Simulation summary

When an H atom (neighbours Zn at 1.64 Å (which has 3 O), Ga at 1.76 Å (4 O); nearest O at 2.29 and 2.39 Å) at an O vacancy with one H 2.2 Å away (charge -1; as H on metal; the missing O was bonded to 2 Ga and 1 Zn; the metals nearest to the vacant site are Ga at 1.4 Å, Ga at 1.6 Å, Zn at 2.4 Å, Ga at 2.7 Å and Zn at 3.1 Å) in amorphous oxide of Ga and Zn in the atomic ratio 5:1 is calculated with HSE06 on r2SCAN geometries (remark: such values missed their lab check, which had only other elements; a learned potential made the glass; metals trap two of the electrons), the ²H quadrupole coupling C_Q (eQV_zz/h) is 0.087 MHz and the quadrupolar asymmetry parameter ηQ is 0.13.

When RuOClF3 + HCl → RuOCl2F2 + HF (gas-phase protonolysis) is calculated with transition-state theory with Eckart tunneling on PW6B95-D3(BJ)//ωB97X-D3(BJ) (remark: the same calculation in ωB97M-V missed its lab check on rates), the log10 rate constant (cm3 molecule-1 s-1, 100 °C, high-P limit) is -18.7, the log10 rate constant (cm3 molecule-1 s-1, 200 °C, high-P limit) is -17.6, the log10 rate constant (cm3 molecule-1 s-1, 300 °C, high-P limit) is -16.9 and the log10 rate constant (cm3 molecule-1 s-1, 400 °C, high-P limit) is -16.3.

When interstitial Co (Co_i) in wurtzite AlN (1 × 10^20 defects per cm^3, each with charge +1 and 2 unpaired electrons, no scattering by free carriers, mean over crystal directions) is calculated with PBEsol (partly with r2SCAN force constants) + T-matrix and Boltzmann transport (remark: the same calculation in r2SCAN missed its lab check on dopants that give free carriers; the defect's scattering is probably a little low; leaves out scattering by the defect's spin or reorientation), the κ_lat at room temperature with defect-induced IFC changes alone (defect mass set to zero) is 207 W/m-K.

When migration of Zn atoms along the symmetric Σ7 [-111] tilt grain boundary on the (321) plane in fcc Rh is calculated with RPBE (remark: the same calculation in r2SCAN missed its lab check; may depend on the cell's width), the activation energy in the easiest direction minus the bulk value is -1.58 eV and the Ea,gb(min) − Ea,bulk + ΔE_seg is -1.72 eV.

When an O atom (bonded to 3 In and 1 Zn; 3.72 Å from the defect) at an O vacancy (charge +2; the missing O was bonded to 3 In; nearest metals In at 2.1 Å, In at 2.5 Å, In at 2.8 Å, Zn at 3.0 Å and Zn at 3.3 Å) in amorphous oxide of In and Zn in the atomic ratio 2:1 is calculated with LAK on r2SCAN geometries (remark: such values missed their lab check; a learned potential made the glass; includes a lasting rearrangement of the glass), the ¹⁷O C_Q is 3.11 MHz.

We ran r2SCAN on an O atom (bonded to 3 Ga; 3.68 Å from the defect) at interstitial H (charge -1; as a hydroxyl; nearest metals Ga at 2.3 Å, Ga at 2.6 Å, In at 2.7 Å, Ga at 2.8 Å and Ga at 3.1 Å) in amorphous oxide of In and Ga in the atomic ratio 1:5 (remark: not checked against measurements; a learned potential made the glass; metals trap two of the electrons, and in HSE06 such forms are almost never as stable as charge +1; without the cell's charged background, about 0.2 eV higher per unit of positive charge; with the core hole its sign may differ) and found that its initial-state oxygen 1s core-electron binding energy minus its mean value in the film without defects is -0.02 eV and its O 1s BE shift (initial state only, same atom, defective minus pristine) is -0.08 eV.

We ran r2SCAN on an O atom (bonded to 1 In and 3 Zn; 2.90 Å from the defect) at an O vacancy (charge 0; the missing O was bonded to 2 In and 2 Zn; nearest metals In at 1.5 Å, Zn at 2.0 Å, In at 2.5 Å, Zn at 2.5 Å and Zn at 3.3 Å) in amorphous oxide of In and Zn in the atomic ratio 1:5 (remark: not checked against measurements; a learned potential made the glass; includes a lasting rearrangement of the glass; with the core hole its sign may differ) and found that its initial-state oxygen 1s core-electron binding energy minus its mean value in the film without defects is 0.03 eV and its O 1s BE shift (initial state only, same atom, defective minus pristine) is 0.10 eV.

When Mo on Si's site in 4H-SiC in P63mc (4H polytype, quasi-cubic (k) Si site, neutral, 2 unpaired electrons) is calculated with PBEsol (partly with r2SCAN force constants) + T-matrix (remark: not checked against measurements; leaves out scattering by the defect's spin or reorientation; from a small supercell, whose images affect the defect strongly), the lowest resonant phonon-scattering frequency, sharp or broad, from the scattering phase shifts is 3.2 THz.

When an ordered monolayer of the phosphonic acid C6H7O3P (R-PO(OH)2 → RPO3H* + H*, R = phenyl, H* on a surface anion) on bare tetragonal SrTiO3(001), SrO-ended (2.2 molecules per nm², 2 per cell) is calculated with rev-vdW-DF2 (remark: not checked against measurements; protons moved, so the layer isn't quite the equation's product; includes a rearrangement of the surface), the reaction energy per molecule relative to the uncoated surface and gas-phase molecules (negative = favorable) is -3.58 eV and the ΔE_rxn per unit area (vs uncoated surface + gas, negative if exothermic) is -7.9 eV/nm².

We ran r2SCAN on a Ga atom (bonded to 4 O at 1.78 to 1.89 Å) in amorphous oxide of Ga and Zn in the atomic ratio 1:2 (quenched, defect-free, sample ID 5) (remark: such values missed their lab check; a learned potential made the glass) and found that its nuclear quadrupole coupling constant C_Q of ⁷¹Ga is 25.8 MHz and its quadrupolar asymmetry parameter ηQ is 0.84.

We ran r2SCAN molecular dynamics on one impact of a neutral 50 eV Ar atom on Si(100)-(2×1), with one Cl on each dimer atom (incident at 30° from the normal, on a line that passes 1.19 Å from Cl 1.9 Å above the top and 1.03 Å from Si 1.2 Å below the top, slab at 0 K, depths below the host's highest atom, negative above it) (remark: one trajectory, not a mean) and found that its projectile depth at 23.1 fs is -2.84 Å, its projectile depth at 28.3 fs is -2.50 Å, its projectile depth at 60.5 fs is -1.10 Å, its projectile depth at 132.5 fs is -1.48 Å, its projectile depth at 211.2 fs is -2.78 Å and its projectile depth at 298 fs is -4.86 Å.

When the band of the antisymmetric C-H stretch of CH3 bonded to Pt (6 modes per cell) at the reacting site after the step Pt(MeCp)Me3 → C9H15Pt* + H* (Pt(MeCp)Me3 dissociates at a C-H bond of the ring's methyl) on pristine Ir(111) (supercell cross-section 1.0 nm²) is calculated with rev-vdW-DF2 (remark: not checked against measurements; the product may have lower forms), the out-of-plane IR intensity per cell is 41 km/mol.

When the band of the Hf-N stretch of NH2 bonded to Hf (one mode per cell) at the reacting site before the step N-HfCl2(NH2)* + NH3 → N-HfCl(NH2)2* + HCl (earlier: HfCl4 binds at N-H and loses Cl as HCl, then NH3 replaces the grafted group's Cl with NH2, releasing HCl) on β-Si3N4(0001) with 6.0 NH2 and 6.0 NH per nm² (1.5 nm² cell) is calculated with r2SCAN+rVV10 (remark: such values missed their lab check in r2SCAN+rVV10; less sure, as it couples to atoms that were held), the harmonic wavenumber is 506 cm⁻¹.

We ran PBEsol ΔSCF on r2SCAN+rVV10 geometries on a surface Hf atom (bonded to 3 O and 4 F, and to O of the adsorbate; 2.1 Å below the adsorbate-free surface's top heavy atom) beside intact adsorbed H2O on fluorinated monoclinic HfO2(-111), with 18.3 F per nm² (coverage 0.76 per nm²) (remark: its lab check passed, but had no case like this; the surface is metastable, as it has a lower form; its calibration, in a metal, may not carry over; a bond of the surface opens; less sure for a transition metal in a compound) and found that its BE(Hf 4f7/2) relative to E_vac of the surface prior to adsorption (single-line experimental calibration) is 24.34 eV.

We ran RPBE//rev-vdW-DF2 on SiH2OCH(CH3)2* → CH3CH(CH3)O* + SiH2* on the Si/Ti-terminated C54-TiSi2(131) surface, indexed with a < b < c and found that its forward barrier Ea,fwd, referenced to the adsorbed reactant is 0.19 eV.

When an O atom (bonded to 1 In, 1 Ga and 1 Zn; 2.79 Å from the defect) at an O vacancy holding two H (charge 0; as two H on metals; the missing O was bonded to 1 In and 2 Ga; nearest metals Ga at 2.0 Å, In at 2.1 Å, Ga at 2.5 Å, In at 3.0 Å and Ga at 3.4 Å) in amorphous multicomponent oxide with In, Ga and Zn cations in a mole ratio of 2:3:1 is calculated with LAK on r2SCAN geometries (remark: such values missed their lab check; a learned potential made the glass), the ¹⁷O C_Q is 4.63 MHz.

We ran r2SCAN+rVV10 with HSE06 band edges + a hydrogenic model with r2SCAN's band mass on substitutional erbium on the lead site in galena (PbS) (best-case growth conditions for incorporation, μ_Er = -3.95 eV and μ_Pb = 0 eV with the elemental standard states as zero) (remark: the guest's 4f shell is frozen; not checked against measurements) and found that its formation energy in the 0 charge state with the Fermi level at the valence band maximum is 0.20 eV.

When the reaction Cu(acac)2* → Cu(acac)* + acac* on Al-terminated θ-CuAl2(001) precovered with 1.1 acac per nm² (1.83 nm² cell, acac: acetylacetonate) is calculated with RPBE//rev-vdW-DF2 (remark: it may split as it lands; the saddle has no imaginary mode on a rigid slab), the forward barrier Ea,fwd, referenced to the adsorbed reactant is 0.04 eV.

When an O vacancy holding two H (charge +2) in a-InGaZnO4 is calculated with r2SCAN (remark: not checked against measurements; a learned potential made the glass; with the core hole its sign may differ; some sites aren't minima in HSE06; some sites include a lasting rearrangement of the glass), the site-to-site 1σ variation in the initial-state O 1s CLS for 15 sites, each an average over O within 4 Å of the defect other than hydroxyl O, relative to the same atoms without the defect is 0.07 eV.

When an As atom (bonded to 1 Ga at 2.42 Å, 1 Al at 2.47 Å and 1 In at 2.66 Å; 5.5 Å from the defect's centre; 1.0 Å into the In0.5Ga0.5As from the interface) at a regular As-As bond with added 2 H (charge 0; 1.2 Å into the In0.5Ga0.5As from the interface) in a stack of Al2O3/In0.5Ga0.5As(001) stack (As-terminated substrate) is calculated with HSE06 (remark: one small model of the interface; the alloy is an ordered stand-in; atoms move off their sites), the arsenic partial atomic charge (IAO scheme, ground state) is -0.38 e.

When the etch step *OH + *OH → *O + H2O(g) (H2O forming from OH and a neighbouring OH; once the site has reacted with 2 HBr) on bare α-Al2O3(1-102) (1.22 nm² cell) is calculated with transition-state theory on RPBE//r2SCAN+rVV10 (remark: not checked against measurements; the initial surface may have a lower form; the products lie above the transition state), the log10 rate constant for passage through the transition state (s⁻¹, T = 25 °C) is -6.5, the log10 rate constant for passage through the transition state (s⁻¹, T = 250 °C) is 2.1 and the log10 rate constant for passage through the transition state (s⁻¹, T = 600 °C) is 6.7.

We ran harmonic transition-state theory on optB88-vdW//rev-vdW-DF2 on NiCl2* dissociation to NiCl* + Cl* on the Al/Ni termination of NiAl(110), Cl-precovered at 7.5 nm⁻² (cell cross-section 0.94 nm^2) (remark: the same calculation in rev-vdW-DF2 missed its lab check on clean surfaces' barriers; the saddle has no imaginary mode on a rigid slab; the layer rearranges into a higher form than its reference, and a lower one may exist) and found that its common logarithm of the rate constant of the back reaction in s⁻¹ per site, at 300 °C and unit coverages is 3.3 and its decadic logarithm of the reactive sticking coefficient at 300 °C in the absence of blocking by the layer is 0.0.

We ran r2SCAN+rVV10 on the etch step H(g) → H (on the site's own Si), with the surface's Si-Ge parted (the first reaction of H• near the Si-Ge back bond of (*Ge)(*GeCl)(*Si)SiCl) on Si0.5Ge0.5(100)-(2×1), with one Cl on each dimer atom (1.22 nm² cell) (remark: one random arrangement of the alloy; the saddle may be that of another motion) and found that its ΔZPE of activation from the adsorbed state is 0.00 eV and its ZPE correction to the transition-state energy (vs. separated reactants) is 0.03 eV.

We ran r2SCAN ΔSCF on r2SCAN+rVV10 geometries on a Cl atom (in Cl2W; bonded to W, and to 3 Mo of the surface) of reacted WCl6 (split into Cl2W (on Mo) and 4 × Cl (on Mo)) on bare Mo(110) (coverage 0.89 per nm²) (remark: not checked against measurements; other products may be lower) and found that its Cl 2p3/2 BE shift (after adding the work function of the surface without adsorbates, reference: Cl attached to W in WCl6 vapor) is -1.22 eV, its Cl 2p3/2 BE shift, initial-state part (adsorbate-free surface WF added, reference: Cl bonded to W in gas-phase WCl6) is 1.11 eV and its Cl 2p3/2 BE shift due to final-state effects, referenced to Cl bound to W in WCl6 vapor (WF of the adsorbate-free surface added to the BE) is -2.33 eV.

We ran r2SCAN on HSE06 geometries on Hf substituting for Ga (HfGa) in zinc-blende GaP in F-43m (charge -1, spin 1, about C3v symmetry, nucleus: Ga with 4 P at 2.35 to 2.36 Å, 7.73 Å from the atom with the most spin, mean of 6 alike) and found that its ∫(ρ↑ − ρ↓) dV over the atom's Voronoi cell is 0.005 electrons.

We ran r2SCAN on a freestanding nanowire (growth direction [100], diameter 2.05 nm) of TaP (tantalum phosphide) in I41md (70-atom Ta35P35 repeat unit) (remark: not checked against measurements; partly reconstructed from the ideal cut; magnetic here, unlike the bulk, perhaps spuriously) and found that its energy ΔE above the bulk crystalline phase (T = 0 K) is 0.492 eV/atom and its surface excess energy based on nominal area at 0 K is 2.57 J/m².

When the reaction Al(EtCp)I2* → Al(EtCp)I* + I* on Al-terminated Ni2Al3(10-11) is calculated with RPBE//rev-vdW-DF2 (remark: this method puts whole depositions too far uphill; an adsorbate's ring lies on the surface, and has nearly left its metal), the energy change of the surface reaction, each species adsorbed on its own is -0.44 eV.

We ran r2SCAN on intermetallic TiAl in P4/mmm (CuAu-type (L1₀), relaxed shear in the (110)[1-10] slip system) (remark: not checked against measurements; run without spin, though a magnetic state lies lower at the highest stress) and found that its engineering shear strain γ at the ideal shear strength is 22.5 %.

We ran r2SCAN+rVV10 on Ag on N's site in free-standing monolayer h-BN (remark: the conduction band edge is a weakly bound state; such values missed their lab check) and found that its Ec − ε(2+/+) is 6.35 eV, its Ec − ε(+/0) is 4.19 eV and its Ec − ε(0/-) is 0.64 eV.

We ran LC-ωPBE-D3(BJ)/SMD//B3LYP-D4 on the aqueous cleavage of the Zr-O bond of ZrF3-OSi(OH)3 (a cluster model of a silicate of Zr) by HF (3 further explicit waters, etchant at 1 mol/L, a path on which the metal first binds the new group) (remark: this method missed its lab check; the metal has fewer neighbors than in many solids, so may react far more easily than its film; the metal may hold too few waters; ωB97M-V's barriers on metals are below measured ones; forms with a further bridge, which can be much lower, were left out) and found that its Gibbs free energy barrier at 25 °C (largest rise from the reactants or any preceding minimum) is 33.7 kJ/mol and its log₁₀(k_TST/s⁻¹) per bond (25 °C, [etchant] = 1 M) is 6.9.

We ran r2SCAN+rVV10 on interstitial H near the interface of amorphous Al2O3 on SnO(001) (0.2 Å into the SnO from interface 1, bonded to 1 O at charge +1, bonded to 1 Sn at charge -1) (remark: one site in one model; one charge is only metastable; the same calculation in HSE06 missed its lab check) and found that its Et − Ev (+1/0), SnO is 1.39 eV, its Et − Ev (+1/-1), SnO is 0.43 eV and its Et − Ev (0/-1), SnO is -0.54 eV.

When the intermediate (INT) along the aqueous-phase pathway for In–As bond breaking by the OH⁻ anion in the In(OH)2(H2O)-AsH2 cluster model of InAs (4 further explicit waters, etchant at 1 mol/L, hydrolysis; at this point: with the bond broken and no new group other than water on the metal) is calculated with ωB97M-V/SMD//B3LYP-D4, the In-As Wiberg bond order (bond to the leaving group) is 0.03, the IAO charge on the central In atom is 1.54 e and the partial charge on the leaving arsenic from intrinsic atomic orbital analysis is -0.64 e.